Calculated properties

Calculations on the point defect Si_As (site 1 of 2) in dicobalt arsenide [P-62m] (1 in 9) with GGA-PBEsol yield a ΔE_sub of -0.87 eV.
Calculations on the point defect Sn_In in Cu4In [C2/c] (1 in 6) with r2SCAN+D3(BJ)-ATM (remark: doubtful: it includes the strain energy of another functional's geometry) yield a ΔE_sub of 0.13 eV.
With GGA-PBEsol, we obtain for the point defect B_Ga in ordered In0.5Ga0.5As [R-3m] (1 in 7) a ΔE_sub of 0.90 eV.
With HSE06, we obtain for the point defect As_S (site 1 of 2) in ordered Hg0.5Zn0.5S [Pna21] (1 in 16) (remark: doubtful: it includes the strain energy of another functional's geometry) a ΔE_sub of 2.46 eV.
With PET-OMat-S (machine-learned potential), we obtain for Sb substituting for Si (4-fold site) in PuPt2Si2 [Cmme] (1 in 12) (remark: not the ground state) a ΔE_sub of 1.49 eV.
Calculations on the point defect Ba_Ca in Sr2CaTaO6 [P21/c] (1 in 4) with r2SCAN+SOC (remark: doubtful: it includes the strain energy of another functional's geometry) yield a ΔE_sub of 1.53 eV.
Calculations on a vanadium substitutional on Al in RuAl2 [I4/mmm] (1 in 18) with WC (remark: doubtful: it includes the strain energy of another functional's geometry) yield a ΔE_sub of 1.50 eV.
Calculations on the point defect Au_Ni in Y3NiAl3 [P-1] (1 in 4) with GGA-PBEsol yield a ΔE_sub of -0.53 eV.
Calculations on the point defect Se_P in Sr3MgP [Pm-3m] (1 in 8) with PET-OMat-S (machine-learned potential) yield a ΔE_sub of -1.12 eV.
Calculations on the point defect Sn_Al (site 2 of 3) in Y2AgAl8 [Cmmm] (1 in 24) with r²SCAN yield a ΔE_sub of 0.37 eV.
Calculations on the point defect Rh_Pb in beta-lead dioxide (1 in 8) with MACE-MPA-0+D3(BJ) (machine-learned potential) yield a ΔE_sub of 0.83 eV.
With PET-OMat-S+D3(BJ) (machine-learned potential), we obtain for the point defect P_Te in CsTe [Pbam] (1 in 16) a ΔE_sub of 1.82 eV.
Calculations on the point defect Au_Ag in CaMgAgGa [F-43m] (1 in 8) with r²SCAN yield a ΔE_sub of -0.86 eV.
Calculations on the point defect Y_Pu in PuGe3 [P4/mmm] (1 in 8) with MACE-MPA-0 (machine-learned potential) yield a ΔE_sub of 0.23 eV.
With HSE06, we obtain for Zn substituting for Sn (site 3 of 3) in Ca2Ag3AlSn4 [C222] (1 in 12) (remark: doubtful) a ΔE_sub of 0.45 eV.
Calculations on the point defect Sb_Te (site 2 of 5) in MgHg5SeTe5 [P1] (1 in 15) with LDA (remark: doubtful: it includes the strain energy of another functional's geometry) yield a ΔE_sub of 0.84 eV.
With r2SCAN+rVV10, we obtain for the point defect Ir_In in CuAu-type copper indium sulfide (1 in 8) a ΔE_sub of 2.88 eV.
With r2SCAN+D3(BJ), we obtain for the point defect Bi_Hf in orthorhombic strontium hafnate [Pnma] (1 in 8) (remark: doubtful: it includes the strain energy of another functional's geometry) a ΔE_sub of 9.14 eV.
With HSE06, we obtain for Ga substituting for Si in FeAl6Si2 [P-62m] (1 in 6) (remark: doubtful: it includes the strain energy of another functional's geometry) a ΔE_sub of 0.09 eV.
Calculations on Sb substituting for Pt in A15 V3Pt [Pm-3n] (1 in 8) with GGA-PBEsol yield a ΔE_sub of 0.91 eV.
With GGA-PBEsol, we obtain for the point defect Bi_Te (site 5 of 5) in ordered Mg0.2Hg0.8Te [Cm] (1 in 15) a ΔE_sub of 1.35 eV.
Calculations on the point defect Ag_Al in aluminum nitride [F-43m] (1 in 27) with vdW-DF-cx (remark: doubtful: it includes the strain energy of another functional's geometry) yield a ΔE_sub of 7.55 eV.
With LDA, we obtain for the point defect Bi_Pb in Y3PbC [Pm-3m] (1 in 8) (remark: doubtful: it includes the strain energy of another functional's geometry) a ΔE_sub of -0.02 eV.
With HSE06, we obtain for B substituting for Si in stannite Cu2ZnSiTe4 [I-42m] (1 in 4) (remark: doubtful: it includes the strain energy of another functional's geometry) a ΔE_sub of 1.57 eV.
Calculations on the point defect Zn_Ga (site 1 of 4) in Ga4Al4NP7 [P1] (1 in 8) with HSE06 yield a ΔE_sub of 1.40 eV.
Calculations on V substituting for Sc (site 3 of 3) in B-type Sc2O3 [C2/m] (1 in 12) with WC (remark: doubtful: it includes the strain energy of another functional's geometry) yield a ΔE_sub of 3.58 eV.
With LDA, we obtain for the point defect Br_S (site 2 of 4) in MnSb2S4 [P-1] (1 in 16) (remark: not the ground state; doubtful: it includes the strain energy of another functional's geometry) a ΔE_sub of 0.37 eV.
With PET-MAD-S 1.6 (machine-learned potential), we obtain for the point defect Hg_Ga (next to 4 As) in ordered In0.5Ga0.5As0.75Sb0.25 [Pmm2] (1 in 8) a ΔE_sub of 1.00 eV.
With GGA-PBEsol, we obtain for the point defect Pb_In (next to 2 Ir) in SrIrIn4 [Pmma] (1 in 16) a ΔE_sub of 0.78 eV.
With HSE06, we obtain for the point defect Cd_Mg (site 1 of 3) in SrMg6Ga2 [P4/mmm] (1 in 24) (remark: doubtful: it includes the strain energy of another functional's geometry) a ΔE_sub of -0.34 eV.
Calculations on Pd substituting for In in Nb3In [Pm-3n] (1 in 8) with MS1 (remark: doubtful: it includes the strain energy of another functional's geometry) yield a ΔE_sub of -0.59 eV.
Calculations on the point defect Sb_As (next to 4 In) in ordered In0.75Ga0.25P0.25As0.75 [P1] (1 in 12) with r2SCAN+rVV10 yield a ΔE_sub of 0.67 eV.